First-principles data

* CdZnSeTe (R3m, no. 160), (11-20) face, 8.8 Å thick: SevenNet-l3i5 (machine-learned potential) surface energy 0.24 J/m²
* CuPt-ordered In2AsSb (R3m), (11-20) surface, 4.5 Å film: HSE06 ionization potential 5.35 eV
* Ta2WPtSi4 (Pm, no. 6): PBE formation energy -0.20 eV per atom
* MgZnSSe (P3m1, no. 156), (11-20) face, 6.1 Å thick: PBE ionization potential 6.03 eV
* MgZnCl4 (P2/m), sheet, 1 layer: PBEsol+D3(BJ) (remark: doubtful) hole mass (harmonic mean over directions) 1.127 m_e
* Hg2STe (R3m), Sb substituting for Te, 1 in 7: PBEsol substitution energy 0.76 eV
* tetragonal YOF (P4/nmm, no. 129), (100) face, 7.6 Å thick: PBEsol ionization potential 5.38 eV
* GaB4P5 (Cm, no. 8), neutral Ga-on-P antisite defect (site 1 of 5), 30-site supercell: GFN1-xTB (tight binding) calculated widest gap near the Fermi level 0.765 eV, calculated gap between filled and empty levels 0.000 eV
* SiGe (Iba2, no. 45): revPBE (remark: doubtful: it includes the strain energy of another functional's geometry) formation energy 0.21 eV per atom
* Al5GaN6 (P31m, no. 157), (10-10) face, 14.1 Å thick: HSE06@PBE ionization potential 6.77 eV
* monoclinic NaOH, (010) face, 5.1 Å thick: PBEsol ionization potential 4.23 eV
* defect chalcopyrite ZnIn2Se4, substitutional Sn on the In site (site 2 of 2), doped at 1 in 10, biaxially strained by -1% in the (001) plane: PBEsol lattice constant a 5.619 Å, lattice constant c 11.68 Å, mean distance from the doped site to its 4 nearest neighbours 2.691 Å, change in volume per atom 0.523 %